DFT results

We ran PBE on tetragonal Mo1 S5 V1 [I4mm, no. 107] (at 4 GPa) and found that its a is 6.212 angstrom, its unit-cell parameter c is 10.27 angstrom, its D_calc is 2.574 g/cc, its mean NN distance is 2.167 angstrom, its shortest S nearest-neighbour distance is 2.093 angstrom and its maximum first-shell bond length around sulfur is 2.274 angstrom.
We ran PBEsol on trigonal C3 Pb1 Sn2 [P3m1, no. 156] and found that its a is 3.606 angstrom, its unit-cell parameter c is 8.845 angstrom, its D_calc is 8.015 g/cc, its mean NN distance is 2.187 angstrom, its shortest Pb nearest-neighbour distance is 2.236 angstrom and its maximum first-shell bond length around lead is 2.284 angstrom.
When trigonal Mo1 S2 Te2 W1 [P3m1, no. 156] is calculated with rVV10, the a is 3.402 angstrom, the unit-cell parameter c is 13.40 angstrom, the D_calc is 7.405 g/cc and the mean NN distance is 2.560 angstrom.
When hexagonal Ru6 Si4 Sr1 Zr1 [P6/mmm, no. 191] (at 4 GPa) is calculated with PBEsol, the a is 5.440 angstrom, the unit-cell parameter c is 7.209 angstrom, the D_calc is 8.067 g/cc, the mean NN distance is 2.501 angstrom, the shortest Ru nearest-neighbour distance is 2.361 angstrom and the maximum first-shell bond length around ruthenium is 2.720 angstrom.
We ran LDA on tetragonal Cd1 Te5 Zn4 [I-4m2, no. 119] (+1% [001] uniaxial strain) and found that its a is 4.283 angstrom, its unit-cell parameter c is 30.85 angstrom, its D_calc is 5.938 g/cc, its mean NN distance is 2.624 angstrom, its shortest Te nearest-neighbour distance is 2.606 angstrom and its maximum first-shell bond length around tellurium is 2.761 angstrom.
In the lab, unstrained Ge1 Mg1 N2 (Pna21) shows a density of 4.41 g/cm³ (X-ray density, X-ray powder diffraction). When trigonal Ge1 Mg1 N2 [P3m1, no. 156] (+1.5% [0001] uniaxial strain) is calculated with r2SCAN, the a is 3.200 angstrom, the unit-cell parameter c is 5.433 angstrom, the D_calc is 4.305 g/cc, the mean NN distance is 1.877 angstrom, the shortest Mg nearest-neighbour distance is 1.989 angstrom and the maximum first-shell bond length around magnesium is 2.181 angstrom.
We ran r2SCAN on MoAl [Cmmm] and found that its a is 3.279 angstrom, its cell parameter along the b axis is 4.336 angstrom, its unit-cell parameter c is 4.257 angstrom, its D_calc is 6.746 g/cc, its mean NN distance is 2.687 angstrom and its shortest Al nearest-neighbour distance is 2.687 angstrom.
When a sheet of Cu1 I1 is calculated with PBE, the a is 4.119 angstrom, the mean NN distance is 2.679 angstrom, the distance between the outermost atomic planes is 3.427 angstrom, the shortest I nearest-neighbour distance is 2.679 angstrom and the maximum first-shell bond length around iodine is 2.679 angstrom.